| Formula | Space group | System | Functional | Result |
|---|---|---|---|---|
| S₄TeZr | P2/m, #10 | - | rVV10 | softest optical mode frequency at q = 0 (negative if unstable) 39.99 1/cm |
| AlIn₃P₂Sb₂ | Pmm2, #25 | - | evGW0@r²SCAN | theoretical lowest direct band-gap energy E_dir 0.777 eV |
| AlB₂P₃ | P3m1, #156 | - | HISS | V/N 14 Å3/atom |
| NPdSr₂Zn | P4/mmm, #123 | - | LDA | theoretical band-gap energy 0.0 eV |
| Ga₂InP₃ | I-4m2, #119 | +2.4% biaxial strain in the (001) plane, other dimensions held | PET-OMat-S (machine-learned potential) | softest optical mode frequency at q = 0 (negative if unstable) 75.72 1/cm |
| AlGa₃Sc₄ | Cm, #8 | at 20 GPa | SG4 | V/N 16 Å3/atom |
| Ag₄ClI₃ | Pm-3m, #221 | - | HSE06 | theoretical band-gap energy 1.2 eV |
| Ga5PAs2Sb2 | R3m | - | PET-OMAD-S (machine-learned potential) | formation energy -0.2 eV atom⁻¹ |
| BrF₂Na | P6₃/mmc, #194 | -1.5% uniaxial strain along [0001], other dimensions held | HSE06 | theoretical band-gap energy 3.2 eV |
| S₂SeTe₂Zn₅ | R3m, #160 | - | AK13 | electron band mass 0.24 m₀ |
| In3GaP3As | Amm2 | - | r2SCAN | softest optical mode frequency at q = 0 (negative if unstable) 54.65 1/cm |
| LuMoO4I | C2/m | - | BEEF-vdW | V/N 20 Å3/atom |
| Hf4SnPbAs6 | I-42m | - | SevenNet-l3i5 (machine-learned potential) | softest optical mode frequency at q = 0 (negative if unstable) 23.12 1/cm |
| CoFe8 | I4/mmm | - | r2SCAN | formation energy 0.7 eV atom⁻¹ |
| Pb₂Si₃Sn₃ | P3m1, #156 | - | PET-OMat-S (machine-learned potential) | bulk modulus B 42 GPa |
| Br₆LuRbZn | P312, #149 | - | PBEsol | harmonic mean of the directional hole effective masses 1.569 m₀; GH 5.65 GPa; E_Hill 15.00 GPa; elastic constant C11 30.61 GPa; elastic constant C12 14.49 GPa |